Task: estimate the PBEsol result for the TiSi2C3 (11-20) surface in P3m1 (6.3 Å thin film).
Answer: ionization energy 4.65 eV

Task: estimate the LDA result for the ordered Cd0.2Hg0.8S0.2Se0.8 (010) surface in Imm2 (8.6 Å thin film).
Answer: ionization energy 5.56 eV

Q: What does PBEsol give for the (010) surface of InTiF5 in Imm2 (13.4 Å film)?
A: The ionization energy is 6.65 eV.

Task: estimate the PBEsol result for the ordered KHgAs0.5Sb0.5 (11-20) surface in P3m1 (7.0 Å thin film).
Answer: ionization energy 3.92 eV

Q: What does r2SCAN give for the K2Ag2GeS4 (001) surface in Fddd (10.4 Å thin film)?
A: The ionization energy is 5.09 eV.

Task: estimate the HSE06 result for the GaSiO3 (10-10) surface in P-31m (8.1 Å thin film).
Answer: ionization energy 8.20 eV

Q: What does rSCAN give for the wurtzite AlAs (11-20) surface in P6_3mc (10.0 Å thin film)?
A: The ionization energy is 5.77 eV.
As measured, AlAs (F-43m) has an ionisation energy of 6 eV.

Task: estimate the rVV10 result for a two-dimensional (2D) nanosheet of GeBi2S4 in R-3m (2 ML).
Answer: ionization energy 6.09 eV

Q: What does PBEsol give for V(Te)^0 (site 1 of 3) in a sheet of ordered Sb2Se1.5Te1.5 (periodic cell with 20 atoms) (remark: doubtful)?
A: The ionization energy is 4.85 eV.

Task: estimate the sX-LDA result for the (001) surface of weissbergite (TlSbS2) in P-1 (11.2 Å film).
Answer: ionization energy 5.56 eV

Task: estimate the HSE03 result for a two-dimensional (2D) nanosheet of MoTlOCl4.
Answer: ionization energy 7.13 eV

Task: estimate the HSE06 result for the RaMg2S3 (010) surface in Immm (7.8 Å thin film).
Answer: ionization energy 5.09 eV

Q: What does r2SCAN+D4 give for the NiAs-type AlP (11-20) surface (7.2 Å thin film)?
A: The ionization energy is 5.97 eV.

Q: What does r2SCAN give for the ordered Sr0.8Ca0.2O (001) surface in I4/m (10.1 Å thin film)?
A: The ionization energy is 3.77 eV.

Task: estimate the HSE03 result for the (010) surface of Sc2Se3 in P21/m (5.7 Å film).
Answer: ionization energy 5.81 eV

Task: estimate the r2SCAN result for the Cs2PdS2 (010) surface in Immm (14.7 Å thin film).
Answer: ionization energy 3.78 eV

Q: What does r2SCAN+rVV10 give for the (100) surface of Al5AsSb4 in Imm2 (6.4 Å film)?
A: The ionization energy is 5.28 eV.

Q: What does HLE17 give for the AgBGeO4 (100) surface in I-4 (4.9 Å thin film)?
A: The ionization energy is 7.28 eV.

Q: What does mBEEF give for the ScSb (11-20) surface in P6_3/mmc (4.1 Å thin film)?
A: The ionization energy is 5.89 eV.

Task: estimate the r2SCAN result for the (100) surface of InAlS2 in C2 (5.0 Å film).
Answer: ionization energy 5.87 eV

Q: What does HSE06 give for the (100) surface of EuCoO3 in Pnma (10.6 Å film) (remark: doubtful)?
A: The ionization energy is 6.86 eV.

Q: What does HSE06 give for the K2CuO2 (100) surface in I4/mmm (7.7 Å thin film)?
A: The ionization energy is 3.11 eV.

Task: estimate the PBEsol result for the Mg2C3 (100) surface in C2/m (18.6 Å thin film).
Answer: ionization energy 4.04 eV

Q: What does HSE12s give for the ThS2 (311) surface in Fm-3m (11.9 Å thin film)?
A: The ionization energy is 6.07 eV.